{"formula": "a-InGaZnO (In:Ga:Zn = 2:1:3)", "case": "Zn atom (neighbours O at 1.91, 1.97, 1.97 and 2.07 Å; nearest metal Zn at 2.78 Å; 2.85 Å from the defect) at interstitial H (charge 0; as H on metal; nearest metals Zn at 1.7 Å, In at 2.0 Å, Zn at 2.8 Å, Zn at 2.9 Å and Zn at 3.0 Å)", "xc": "r²SCAN", "remark": "a learned potential made the glass; the structure isn't a minimum in HSE06; the isotropic part lacks core polarization; this form is never the stable one in HSE06", "isotropic HFCC of ⁶⁷Zn [MHz]": -5.8, "smallest-magnitude principal value of the ⁶⁷Zn hyperfine tensor [MHz]": -5.5, "intermediate-magnitude principal component of the zinc-67 hyperfine interaction [MHz]": -5.6, "largest-magnitude ⁶⁷Zn A-tensor principal component [MHz]": -6.2}
{"formula": "aqueous conversion of [Ga(C10H12N2O8)]⁻ (distorted octahedral, singlet, ligand bound by 2 amine N and 4 carboxyl O) to [Ga(C10H12N2O8)(H2O)]⁻ (octahedral, singlet, ligand bound by 2 amine N and 3 carboxyl O)", "case": "balanced by liquid water; ligand, in any protonation state: ethylenediaminetetraacetate", "xc": "r²SCAN-D4/SMD//B3LYP-D4 with no outer waters", "remark": "not checked against measurements", "ΔG°(25 °C) [kJ/mol]": 18.6}